Calculated properties

An In atom (bonded to 5 O; 2.98 Å from the defect) at interstitial H (charge -1; as H on metal; nearest metals In at 1.8 Å, In at 2.0 Å, In at 3.0 Å, In at 3.4 Å and Ga at 3.5 Å) in amorphous indium-gallium oxide (2:1 In:Ga) was studied in r2SCAN (remark: such values missed their lab check, which had only other elements; a learned potential made the glass; usually not the lowest form at this charge; includes a lasting rearrangement of the glass), where its quadrupole coupling C_Q of ¹¹⁵In equals 219 MHz and its field-gradient asymmetry η equals 0.23.
Within PBEsol, randomly placed Ir atoms on Ru sites in Ru (P63/mmc) (6.2 per 100 lattice sites) is found to have a shortest distance from Ir to the nearest Ir of 2.65 Å, a shortest distance from Ir to the nearest Ru of 2.63 Å and a shortest distance from Ru to the nearest Ru of 2.60 Å.
Within HSE06, zirconium replacing aluminum paired with silicon replacing aluminum in wurtzite aluminum nitride (charge 0, spin 1, about C1 symmetry, nucleus: Al with 4 N at 1.84 to 1.90 Å, 3.22 Å from the atom with the most spin) is found to have a quadrupole coupling eQVzz/h of ²⁷Al of -2.99 MHz, a field-gradient asymmetry η of 0.80, a net spin on the atom (in its Voronoi cell) of 0.015 electrons, a net s spin on the atom (in its PAW sphere) of 0.002 electrons, a net p spin on the atom (in its PAW sphere) of 0.004 electrons and a net d spin on the atom (in its PAW sphere) of 0.001 electrons.
Within HSE06, an oxygen self-interstitial paired with tungsten replacing hafnium in monoclinic hafnium oxide (P21/c) (charge -1, spin 1/2, about C1 symmetry, nucleus: O with 3 Hf at 2.17 to 2.27 Å and 1 W at 2.25 Å, 2.25 Å from the atom with the most spin) is found to have a principal ¹⁷O hyperfine value (smallest in size) of 0.47 MHz, a principal ¹⁷O hyperfine value (middle in size) of 2.20 MHz, a principal ¹⁷O hyperfine value (largest in size) of -7.26 MHz and a core-polarization part of the isotropic ¹⁷O hyperfine coupling of 0.83 MHz.
Within r²SCAN+rVV10, AFE Pbca Hf0.5Zr0.5O2 containing substitutional N (3.12% of anion sites) and compensating O vacancies (1.56% of O sites) (in-plane cell vectors of the polar phase's (001) plane scaled by 0% biaxial strain, own orientation of lowest energy, one special quasi-random Hf16Zr16O61N2 cell) is found to have a volume per cation site of 33.56 Å³ and a mean in-plane stress (positive if tensile) of 1.5 GPa.
thermal ALD of RuAl on Al/Ru-terminated RuAl(110) from Ru(C6H6)(chd), then AlH(CH3)2 (doses: 10 Pa for 2 s then 100 Pa for 10 s, with 5 s purges, chd: 1,3-cyclohexadiene) was studied in a mean-field microkinetic model on optB88-vdW//rev-vdW-DF2 (worse than guessing on published processes) (remark: this model missed its lab check; the model has no sink for the precursor's carbon, so any that stays limits growth; no growth of RuAl, with solid C favoured; that may be false, as this functional puts deposition too far uphill; not yet steady), where its net Al growth per cycle (100 °C) equals 0.0050 atoms/nm² and its net Ru growth per cycle (100 °C) equals 0.00 atoms/nm².
The band of the rock of CH2 bonded to C and N (mixed with the rock of CH2 bonded to two C; the highest in wavenumber of 4 such; one mode per cell) at the reacting site after the step O-H* + SiMe3(NC4H8) → O-SiMe2(NC4H8)* + CH4 on α-cristobalite SiO2(101) with 4.9 single silanols per nm² (1.6 nm² cell) was studied in r²SCAN+rVV10 (remark: not checked against measurements; the product may have lower forms), where its infrared intensity (per cell, field normal to the surface) equals 2.2 km/mol.
Within ωB97M-V/SMD//B3LYP-D4, the second transition state for Si–O bond breaking in SiO2 wet etching by aqueous HF with H3O⁺ (cluster model Si(OSiH3)2F-OSiH3) (3 further explicit waters, etchant at 1 mol/L, its parts already together, associative path; at this point: H transfer) is found to have a Si-O Wiberg bond order (bond to the leaving group) of 0.65.
substitutionally doped 2H-MoTe2 (P63/mmc, Sb on Te, site fraction 6.25%, N_Sb = 1.6×10²¹ cm⁻³) (neutral dopants periodically arranged in the layered bulk, cell fixed to the undoped r2SCAN+rVV10 one, spin-orbit interaction omitted) was studied in HSE06 on r²SCAN+rVV10 geometries (remark: not checked against measurements; its carriers are neither clearly free nor bound), where its energy of the conduction valley at K relative to the band edge (undoped host) equals 0.175 eV, its change on doping in the energy of the conduction valley at K relative to the band edge equals 0.009 eV and its depth of the valence valley at K below the valence band edge (undoped host) equals 0.054 eV.
A C atom (in C8H13Pt; bonded to 3 C and Pt) of the adsorbed product of the step Pt(MeCp)Me3 → Pt(MeCp)Me2* + Me* on bare Rh(111) (coverage 1.01 per nm²) was studied in r²SCAN ΔSCF on r²SCAN+rVV10 geometries (remark: its lab check passed, but had no case like this; the product may have lower forms; a charge-transfer final state, so the main line may lie higher), where its core-level C 1s binding energy (from the Fermi level, calibrated to one measured line) equals 284.04 eV.
PF3* dissociation to PF2* + F* at the (111) surface of platinum was studied in RPBE//rev-vdW-DF2 (remark: not checked against measurements), where its reaction energy (each species adsorbed separately) equals 1.07 eV.
The band of the As-H stretch of AsH2 bonded to Ge (one mode per cell) at the reacting site after the step AsH3(g) → AsH2* + H* (at two bonded surface atoms (bare Ge and bare Ge)) on Si(110) covered with hydrogen except at the reacting site (1.3 nm² supercell) was studied in PBEsol (remark: the product may have lower forms), where its harmonic wavenumber equals 2125 cm-1.
Within r2SCAN, Pt on Hf's site in HfZrO4 (Cmmm) (remark: the spin is unsure) is found to have a unpaired electrons (charge +2) of 2, a unpaired electrons (charge +1) of 1, a unpaired electrons (charge 0) of 0.0, a unpaired electrons (charge -1) of 1, a unpaired electrons (charge -2) of 0.0 and a unpaired electrons (charge -4) of 0.0.
Rhenium diffusion via vacancies in rhodium silicide (Pnma) (Rh-site species + V_Rh pair, cell setting b < a < c, chemical-potential range cut off by elemental precipitation or spontaneous vacancies, stability against other compounds not imposed) was studied in RPBE on r²SCAN geometries (remark: the same calculation in r2SCAN missed its lab check; diffusion in real samples may be far faster), where its activation energy of diffusion with equilibrium vacancies (Rh-rich) equals 5.27 eV and its activation energy of diffusion with equilibrium vacancies (Si-rich) equals 3.69 eV.
Within rev-vdW-DF2, an ordered monolayer of the thiol C12H23F3S (R-SH → RS* + ½ H2, R = 12,12,12-trifluorododecyl) on adsorbate-free Ni(111) surface (areal density 3.21 nm⁻², 1-molecule supercell) (remark: this kind of calculation missed its lab check; such tilts were far too large) is found to have a tilt of the tails from the surface normal of 56 degrees.
Within HSE06-D3(BJ)//r²SCAN+rVV10, the etch step *OH + *OH → *O + H2O(g) (H2O forming from OH and a neighbouring OH; once the site has reacted with 2 HF) on clean (-111)-oriented slab of monoclinic ZrO2 (surface unit cell of 1.33 nm²) (remark: not checked against measurements; a better way to the gas may need less) is found to have a desorption energy of the gaseous product of 1.69 eV.
Within r²SCAN on r²SCAN+rVV10 geometries, a C atom (bonded to 3 H and C; C-C 1.52 Å) of intact adsorbed SiH3(NiPr2) on bare, unpassivated (10-10) GaN (surface concentration Γ = 1.01 nm⁻²) (remark: at best metastable, as a reacted form is lower) is found to have a Bader charge of C (ground state) of -0.04 e, a Bader charge of C (with the core hole, counting its charge) of -1.12 e and an adsorbate's gain of Bader electrons with the core hole (which overstates the charge transfer) of 0.13.
Within r2SCAN, an O atom (bonded to 2 Ga and 2 Zn; 2.97 Å from the defect) at an O vacancy holding one H (charge +1; as H on metal; the missing O was bonded to 2 Ga and 2 Zn; nearest metals Zn at 1.8 Å, Ga at 1.9 Å, Ga at 2.4 Å, Zn at 2.4 Å and Ga at 3.5 Å) in amorphous In-Ga-Zn-O (In:Ga:Zn = 1:3:6) (remark: such values missed their lab check; a learned potential made the glass) is found to have a quadrupole coupling C_Q of ¹⁷O of -2.27 MHz and a field-gradient asymmetry η of 0.39.
An N atom (bonded to 1 Ge at 1.87 Å and 3 Ga at 1.97 to 2.02 Å; bonded to the added Ge; 1.4 Å into the GaN from the interface at the Ga face (0001) of GaN) at a Ga dangling bond (backed by three N) with Ge in place of the Ga (charge +1; spin moment 1 μB; 0.7 Å into the GaN from the interface at the Ga face (0001) of GaN) in a stack of SiO2/GaN stack with interfaces on the polar GaN faces was studied in HSE06 (remark: one small model of the interface), where its intrinsic-atomic-orbital (IAO) charge of N (ground state) equals -0.84 e.
Within PBEsol, Ar on Ag's site at the 1/2⟨110⟩ edge dislocation in Ag (Fm-3m) (Burgers vector 1/2⟨110⟩, line along ⟨112⟩, glide plane (111), one defect per 9.9 Å of line) is found to have a distance from Ar to its nearest atom (at the core) of 2.91 Å, a Löwdin charge of Ar (at the core) of 0.11 e, a distance of its best site from the core's centre of 4.8 Å and an excess Voronoi volume of its best site in the clean core of 5.6 %.
A manganese interstitial in C-type scandium oxide (at the lowest point of the migration energy curve) was studied in r2SCAN (remark: a rival form or path lies close; the supercell may bias an open shell's anisotropy; not checked against measurements), where its lowest principal value of the elastic dipole (positive if it expands the crystal) (charge +3, Fermi level at the valence band top) equals 7.0 eV, its middle principal value of the elastic dipole (positive if it expands the crystal) (charge +3, Fermi level at the valence band top) equals 10.9 eV and its highest principal value of the elastic dipole (positive if it expands the crystal) (charge +3, Fermi level at the valence band top) equals 15.9 eV.
Within ωB97M-V/SMD//B3LYP-D4, aqueous Ta-O scission with HF2⁻ as the etching species (TaO(OH)2-OTaO(OH)2 cluster for Ta2O5) (1 further explicit water, [etchant] = 1 M, path with the metal binding the incoming group first) (remark: this method missed its lab check; includes the metal's uptake of water; the metal may hold too few waters; with so few waters the separated reactants lie too high, so the etchant seems too reactive; forms with a further bridge, which can be much lower, were left out) is found to have a Gibbs energy of the product complex relative to the separated reactants (25 °C) of -82.5 kJ/mol.
An O atom (bonded to 2 In and 2 Zn at 1.95 to 2.44 Å) in amorphous In-Zn oxide (In:Zn = 2:1) (defect-free, quenched sample 8) was studied in r2SCAN (remark: such values missed their lab check; a learned potential made the glass), where its quadrupole coupling C_Q of ¹⁷O equals 1.94 MHz and its field-gradient asymmetry η equals 0.35.
Within RPBE, the Co monomer on a monolayer of Rh strained pseudomorphically to Cu(111) (remark: not checked against measurements; the added element's arrangement is assumed) is found to have a hopping diffusion barrier in the easiest direction of 0.196 eV.
Within B2GP-PLYP-D3(BJ)//ωB97X-D3(BJ), the gas-phase dissociative ionization e⁻ + Cu(hfac)2 → Cu(hfac) + hfac⁺ (rearranged) + 2 e⁻ (hfac: hexafluoroacetylacetonato) (remark: not checked against measurements) is found to have a thermochemical threshold energy at 0 K of 12.80 eV.
Within r2SCAN, dissolved Rh in molybdenum phosphide (P-6m2) (chemical-potential range limited by precipitation of the pure elements or by vacancies forming spontaneously, without other compounds as competing phases) (remark: not checked against measurements) is found to have an equilibrium activation energy of diffusion as an interstitial, from its most stable site (Mo-rich) of 5.37 eV and an equilibrium activation energy of diffusion as an interstitial, from its most stable site (P-rich) of 6.78 eV.
the dissociation of AlH(CH3)2* into AlH(CH3)* and CH3* on the Al-terminated Al3Ta(110) slab precovered by N(CH3)2 at 3.6 per nm² (1.4 nm² surface supercell) was studied in harmonic transition-state theory on optB88-vdW//rev-vdW-DF2 (remark: the same calculation in rev-vdW-DF2 missed its lab check on clean surfaces' barriers; an adsorbed state may be short-lived; the layer rearranges into a higher form than its reference, and a lower one may exist; only an estimate, as no saddle converged), where its log10 of the backward rate constant in s⁻¹ (300 °C, per site at unit coverages) equals 5.5.
the gas-phase reaction of Ru(C6H6) with GeH4 giving the oxidative-addition product RuH(C6H6)(GeH3) was studied in PW6B95-D3(BJ)//ωB97X-D3(BJ) (ωB97X-V for some structures) (remark: the same calculation in ωB97M-V missed its lab check on transition metals' reaction enthalpies), where its reaction enthalpy at 298 K equals -169.1 kJ/mol.
Within HSE06, a hydrogen interstitial paired with carbon replacing oxygen in corundum (alumina) (overall spin moment 1 μB when the defect charge is +2, 0 μB when it is +1, metastable arrangement when it is +2) (remark: one charge is never the lowest (negative U); such energies were too low in their lab check) is found to have a vertical emission energy if radiative (electron capture at charge +2) of 4.21 eV, a vertical photoionization energy (electron release from charge +1) of 7.90 eV, a vertical emission energy if radiative (hole capture at charge +1) of 0.22 eV and a vertical photoionization energy (hole release from charge +2) of 3.90 eV.
An aluminum monovacancy paired with a hydrogen interstitial in copper dialuminide (I4/mcm) was studied in PBEsol + defect scattering theory (remark: not checked against measurements), where its residual resistivity in the dilute limit (averaged over directions) equals 7.44 μΩ cm per at.%.
Within PBEsol on rescaled r²SCAN geometries, a free-standing 0.71 nm thick (0001) film of tungsten carbide (P-6m2) (5 atomic layers, W-terminated on both sides, ordered N adlayer of 6.8 atoms/nm² on the top surface) (remark: this method missed its lab check on elements' work functions) is found to have a work function (mean of the top and bottom faces) of 5.48 eV.
The Al-H pair (Al on Mo's site and interstitial H) in molybdenum (Im-3m) (supercell size: 108 sites) was studied in PBEsol on rescaled r²SCAN geometries (remark: not checked against measurements), where its binding energy (of the most stable configuration found, positive if they attract) equals 0.102 eV.